Calculated properties

| crystal | symmetry | system | theory | remark | result |
|---|---|---|---|---|---|
| antiferrodistortive STO | - | Os substituting for Ti (Os(Ti)), total magnetic moment 0 μB for q = +4 and 1 μB for q = +3 | HSE06 + one-dimensional multiphonon theory | depends on the cell's size; may include a distortion of the host itself; from an extrapolated curve; other routes probably dominate; such values missed their lab check badly, and real capture can be far faster | electron capture cross section by direct multiphonon emission at room temperature for the defect in charge state +4 3.5e-24 cm²; electron capture cross section by direct multiphonon emission at 150 K for the defect in charge state +4 1e-24 cm²; electron capture cross section by direct multiphonon emission at 450 K for the defect in charge state +4 2.3e-23 cm²; electron capture coefficient C_n at room temperature by direct multiphonon capture, initial charge state +4 4.1e-17 cm³/s; activation energy of the electron capture cross-section near 300 K, charge state +4 0.09 eV |
| TiAlN2 | I41/amd | interstitial S, another low site, S takes a site of N and pushes that atom out, S next to 3 Al and 3 Ti and 3 N, host N displaced off the lattice sites, 0.07 Å from the nearest ideal N site | DFT-r2SCAN | - | d_min(S-Al) 2.23 angstrom; d_min(S-Ti) 2.26 angstrom; d_min(S-N) 2.79 angstrom |
| InGaZnO4 | P2/m | W on In's site next to interstitial O, with its cations ordered, on the In site with 6 O neighbours at a mean 2.19 Å, net spin 0 μB at charge +1 and 1 μB at charge 0, in a metastable form at charge +1 | DFT-r2SCAN | one charge would lose its carrier to a band; this method missed its lab check | E(+/0) - E_VBM 1.93 eV; E_CBM - E(+/0) -0.13 eV |
| layered hexagonal (held flat) AlN with Sr on 12.5% of the cation sites and Ge on 12.5% of the cation sites | - | stress-free, one quasi-random Al36Sr6Ge6N48 cell | DFT-r2SCAN | not checked against measurements | cell parameter a 3.416 angstrom; unit-cell edge c 4.369 angstrom |